Calculated properties

formula  system  theory  remark  result
ZrO2 in non-crystalline form  reaction Zr-O + NH3 → Zr-NH2 + H-O of one molecule with one Zr-O bond, at one 2.05 Å bond picked as typical, with the attacked Zr bonded to 7 O, and the leaving O to 3 Zr at angles of 98° and 140° to the bond  r2SCAN+rVV10  barely checked against measurements; a learned potential made the glass; other bonds change too; probably about 0.2 eV too low, to judge by coupled cluster on molecules; the search is unsure in glasses with a metal; includes the molecule's move from another atom, where it may react more easily; the attacked bond doesn't fully break  barrier to reaction from the molecule's energetically most favourable state beside the bond 1.17 eV
Si(111), with one H on each top Si atom  etch step (*Si)GeH2(OH) + HCl(g) → *SiH + GeH2Cl(OH)(g) (HCl breaking the last Ge-Si back bond), 1.15 nm² cell  HSE06-D3(BJ)//r2SCAN+rVV10 with a CCSD(T) cluster correction  r2SCAN+rVV10 missed its lab check on barriers  ΔE‡ relative to the adsorbed reactants 1.99 eV; transition-state energy relative to the separated reactants 1.62 eV; activation energy of the reverse reaction starting from the adsorbed products 2.16 eV
hydroxylated α-quartz SiO2(0001) surface with a geminal silanol density of 9.7 OH/nm²  etch step (*O)2Si(OH)2 + HF(g) → (*O)SiF(OH)2 + *OH (HF breaking the Si-O back bond, with a neighbouring group of the surface as the proton's relay), 1.44 nm² cell  HSE06-D3(BJ)//r2SCAN+rVV10  r2SCAN+rVV10 missed its lab check on barriers; a higher saddle may lie on the way  intrinsic barrier from the adsorbed state 1.95 eV; transition-state energy relative to the separated reactants 1.39 eV; reverse activation barrier, Ea,rev 0.81 eV
AlN(0001) slab in which three of every four top aluminum atoms carry NH2 and the fourth carries NH3  reaction NH2* + butanal → N=C4H8* + H2O, 1.00 nm² cell  ωB97M-V//r2SCAN+rVV10  r2SCAN+rVV10 missed its lab check on barriers; a higher saddle may lie on the way; a lower path may exist; a lower, reacted state exists; other bonds change too; the polar slab has an unscreened field  transition-state energy relative to the adsorbed state 2.25 eV
amorphous Si3N4 film surface with NH2 and NH site densities of 4.3 and 4.3 nm⁻², respectively  reaction C6H4N3* + H2O → benzotriazole + OH* at a full inhibitor layer of benzotriazole (bound by benzotriazole + NH2* → C6H4N3* + NH3; 3.4 per nm²), 1.16 nm² cell  r2SCAN+rVV10  this method missed its lab check on layers' densities and losses; its edge-sharing tetrahedra may be unusually reactive; one patch of a glass that a learned potential made; the saddle covers only part of the step; the slab has a lower form; the top comes before the co-reactant splits  transition-state energy relative to the adsorbed state 1.76 eV; transition-state energy relative to the separated reactants 1.11 eV
bare (110) surface of GaAs  etch step HF(g) → F (on 1 Ga) + H (on 1 As) (HF splitting its H-F bond, starting over Ga and As), 1.35 nm² cell  HSE06-D3(BJ)//r2SCAN+rVV10  not checked against measurements  ΔE‡ relative to the adsorbed reactants 0.43 eV; transition-state energy relative to the separated reactants -0.06 eV; reverse activation barrier 0.49 eV
otherwise H-passivated Si(110) surface  reaction SiH2Cl* + H* → SiH2* + HCl(g) (elimination from an adsorbed fragment; the group's Cl leaves with the other site's H) at two bonded surface atoms (Ge-SiH2Cl and Ge-H), 1.25 nm² cell  rev-vdW-DF2//r2SCAN+rVV10  not checked against measurements; no saddle was found; the path's product lies well above the lowest  E_act 2.47 eV
otherwise H-covered 4H-SiC(0001) with bilayer steps  reaction Cl* + H* → HCl(g) (recombinative desorption) at an atom of a step's edge and a top atom bonded to it (C-Cl and Si-H), 2.62 nm² cell  HSE06-D3(BJ)//r2SCAN+rVV10  r2SCAN+rVV10 missed its lab check on barriers; a higher saddle may lie on the way; a lower path may exist; other bonds change too; the saddle covers only part of the step; the surface rearranged as it relaxed  E_act 2.78 eV; Ea,overall incl. desorption (largest energy increase from any state to a later one) 4.12 eV
pristine Ru(0001)  reaction Mo(cht)(CO)3 → Mo(cht)(CO)2* + CO* (Mo(cht)(CO)3 = tricarbonyl(cycloheptatriene)molybdenum), 1.01 nm² cell  rev-vdW-DF2//r2SCAN+rVV10  r2SCAN+rVV10 missed its lab check on barriers; a higher saddle may lie on the way; a lower path may exist; the adsorbed molecule has a nearly broken bond  transition-state energy relative to the adsorbed state 0.61 eV
fluorinated (0001)-oriented alpha-phase Al2O3, fluorine areal density 15.3×10¹⁴ cm⁻²  ligand transfer F* + Si(CH3)3(NMe2) → NMe2* + SiF(CH3)3, which hands NMe2 to a top Al atom (originally bonded to 3 O and 3 F), 1.37 nm² cell  ωB97M-V//r2SCAN+rVV10  r2SCAN+rVV10 missed its lab check on barriers; a higher saddle may lie on the way; a surface atom is also pulled from its site  intrinsic barrier from the adsorbed state 2.47 eV; transition-state energy relative to the separated reactants 1.93 eV; activation energy of the reverse reaction, measured from the adsorbed products 0.53 eV
pristine Mo(110)  reaction OctPO3H2 → C8H18O3P* + H* (by O-H scission; OctPO3H2 = octylphosphonic acid), 1.54 nm² cell  RPBE//r2SCAN+rVV10  r2SCAN+rVV10 missed its lab check on barriers; crowded by its periodic images  transition-state energy relative to the adsorbed state 0.24 eV; transition-state energy relative to the separated reactants 0.29 eV
bare Cu(111)  reaction C4H10O3P* + H2 → BuPO3H2 + H* at a full inhibitor layer of butylphosphonic acid (bound by BuPO3H2 → PC4H10O3* + ½ H2; 5.4 per nm²), 1.48 nm² cell  RPBE//r2SCAN+rVV10  r2SCAN+rVV10 missed its lab check on layers' densities and losses; includes a rearrangement of the surface; other bonds change too; the saddle may be that of another motion; the top comes before the co-reactant splits  transition-state energy relative to the adsorbed state 1.45 eV
bare Al(111)  etch step CCl4(g) → CCl3 (near the surface, with no covalent bond to it) + Cl (on 1 Al) (CCl4 breaking its C-Cl bond), 1.10 nm² cell  r2SCAN+rVV10  not checked against measurements; the path was followed in a higher electronic state  intrinsic barrier from the adsorbed state 0.08 eV; transition-state energy relative to the separated reactants -0.29 eV; reverse activation barrier, Ea,rev 0.83 eV; maximum energy climb along the reaction path, from any state to a later one 0.08 eV
unpassivated monoclinic HfO2(-111) surface  reaction Hf(NMe2)3* → Hf(NMe2)2* + NMe2* (further dissociation; following Hf(NMe2)4 → Hf(NMe2)3* + NMe2*; the grafted Hf is bonded to three O of the surface), 1.31 nm² cell  HSE06-D3(BJ)//r2SCAN+rVV10  not checked against measurements  E_act 1.84 eV; barrier for the reverse reaction 0.49 eV
Ge(001)-(2×1)-H surface with the in-plane lattice strained −1.5% from its unstrained value  reaction H* + H* → H2(g) (recombinative desorption; both atoms leave one Ge atom) with both atoms from the first of two neighbouring top atoms that aren't dimerised (GeH-H and GeH-H), 2.48 nm² cell  ωB97M-V//r2SCAN+rVV10 with a CCSD(T) cluster correction  r2SCAN+rVV10 missed its lab check on barriers  E_act 1.83 eV; reverse reaction barrier relative to the adsorbed product state 0.60 eV
pristine W(110)  reaction IMe → C5H7N2* + H* (by C-H scission; IMe = 1,3-dimethylimidazol-2-ylidene), 1.13 nm² cell  optB88-vdW//r2SCAN+rVV10  r2SCAN+rVV10 missed its lab check on barriers  transition-state energy relative to the adsorbed state 1.10 eV; transition-state energy relative to the separated reactants -2.34 eV
TiN(111), with a full layer of O in the places of the next N, and H on one O in three  reaction O-H* + hexyne → O-(hexyne·H)* (hexyne = 3-hexyne), 0.93 nm² cell  RPBE//r2SCAN+rVV10  r2SCAN+rVV10 missed its lab check on barriers; a higher saddle may lie on the way; its electronic state is in doubt  transition-state energy relative to the adsorbed state 0.92 eV; transition-state energy relative to the separated reactants 1.01 eV
bare r-GeO2(110) (r = rutile)  etch step *Ge + *OH + HF(g) → *Ge-F + H2O(g) (HF turning OH into H2O; once the site has reacted with 1 HF), 1.07 nm² cell  RPBE//r2SCAN+rVV10  not checked against measurements; sensitive to the slab's thickness  intrinsic barrier from the adsorbed state 0.17 eV; transition-state energy relative to the separated reactants 0.09 eV; activation energy of the reverse reaction, measured from the adsorbed products 0.10 eV